First-principles data

compound & symmetry & system & theory & result \\
\hline
In4SeS & Amm2, #38 & (001) in-plane biaxial strain of +0.5% & r2SCAN & longest In bond length in the first coordination shell 3.187 Å; strain component in the direction normal to (001) -0.354 % \\
GaIn5NAs5 & Cm, #8 & 2 GPa & r2SCAN & longest In bond length in the first coordination shell 2.689 Å; volumetric strain -2.864 % \\
Al3InAs3P & Amm2, #38 & - & HSE06 & longest In bond length in the first coordination shell 2.582 Å \\
HgInLaS3 & Cmcm, #63 & +0.5% [100] uniaxial strain & r2SCAN & longest In bond length in the first coordination shell 3.250 Å; ⟨ε⊥⟩ -0.150 % \\
AlIn4As5 & Cm, #8 & (100) in-plane biaxial strain of +1.5% & HSE06 & longest In bond length in the first coordination shell 2.675 Å; strain component in the direction normal to (100) -1.023 % \\
InIr2B & Cmcm, #63 & -0.5% [010] uniaxial strain & r2SCAN & longest In bond length in the first coordination shell 2.930 Å; ⟨ε⊥⟩ 0.150 % \\
In5N2Sb3 & Imm2, #44 & 1 GPa & r2SCAN & longest In bond length in the first coordination shell 3.396 Å; volumetric strain -1.614 % \\
In3Sr7O2 & Cmmm, #65 & +1% [100] uniaxial strain & r2SCAN & longest In bond length in the first coordination shell 3.788 Å; ⟨ε⊥⟩ -0.279 % \\
InLaCa2S4 & P2/m, #10 & (001) in-plane biaxial strain of +2.4% & r2SCAN & longest In bond length in the first coordination shell 3.124 Å; strain component in the direction normal to (001) -2.659 % \\
VInO4 & Cmcm, #63 & (001) in-plane biaxial strain of +1% & HSE06 & longest In bond length in the first coordination shell 2.187 Å; strain component in the direction normal to (001) -0.777 % \\
InAuCa & Pnma, #62 & 2 GPa & r2SCAN & longest In bond length in the first coordination shell 2.866 Å; volumetric strain -2.894 % \\
Ni3Pd3InSn & Pm & -1% biaxial strain in the (010) plane & r2SCAN & longest In bond length in the first coordination shell 2.801 Å; strain component in the direction normal to (010) 0.858 % \\
In4PdNi3Sr4 & Pm, #6 & (010) in-plane biaxial strain of +1% & r2SCAN & longest In bond length in the first coordination shell 2.929 Å; strain component in the direction normal to (010) -1.169 % \\
C20H16Br4InS8Se8 & P-1, #2 & 1 GPa & r2SCAN+D3(BJ) & longest In bond length in the first coordination shell 2.525 Å; volumetric strain -6.752 % \\
Hf5TiRh8In2 & P2/m & +1.2% biaxial strain in the (100) plane & r2SCAN & longest In bond length in the first coordination shell 3.300 Å; strain component in the direction normal to (100) -1.075 % \\
CrInO2 & C2/m, #12 & (010) in-plane biaxial strain of +1.5% & r2SCAN & longest In bond length in the first coordination shell 2.292 Å; strain component in the direction normal to (010) -0.779 % \\
In2ScSiS2 & C2/c, #15 & 1 GPa & r2SCAN & longest In bond length in the first coordination shell 3.154 Å; volumetric strain -1.748 % \\
BaIn2O4 & P21/m & +0.8% biaxial strain in the (100) plane & r2SCAN & longest In bond length in the first coordination shell 2.269 Å; strain component in the direction normal to (100) -0.529 % \\
In2Au & Pnma, #62 & (010) in-plane biaxial strain of +2% & r2SCAN & longest In bond length in the first coordination shell 3.683 Å; strain component in the direction normal to (010) -2.530 % \\
In2Cu2Te3S & C2, #5 & +0.8% [001] uniaxial strain & HSE06 & longest In bond length in the first coordination shell 2.816 Å; ⟨ε⊥⟩ -0.300 % \\
AlIn2TeSe2 & Cm, #8 & (001) in-plane biaxial strain of -1% & HSE06+D3 & longest In bond length in the first coordination shell 2.799 Å; strain component in the direction normal to (001) 0.642 % \\
In3B2SbAs4 & Imm2 & -3.6% uniaxial strain along [100] & r2SCAN & longest In bond length in the first coordination shell 2.795 Å; ⟨ε⊥⟩ 1.021 % \\
In4La3Ge2 & C2/m, #12 & (001) in-plane biaxial strain of +1.5% & r2SCAN & longest In bond length in the first coordination shell 2.828 Å; strain component in the direction normal to (001) -0.359 % \\
GaInS3 & Cmc21, #36 & +0.5% [001] uniaxial strain & r2SCAN+D3(BJ) & longest In bond length in the first coordination shell 2.678 Å; ⟨ε⊥⟩ -0.111 % \\
Al2GaInCu4S8 & Amm2, #38 & -1% [100] uniaxial strain & r2SCAN & longest In bond length in the first coordination shell 2.465 Å; ⟨ε⊥⟩ 0.307 % \\
Ga2In2P3Sb & Cm, #8 & (010) in-plane biaxial strain of -1.5% & PBEsol & longest In bond length in the first coordination shell 2.693 Å; strain component in the direction normal to (010) 1.156 % \\
PbInZn4Si2As8 & Amm2, #38 & +1% [010] uniaxial strain & r2SCAN & longest In bond length in the first coordination shell 2.646 Å; ⟨ε⊥⟩ -0.308 % \\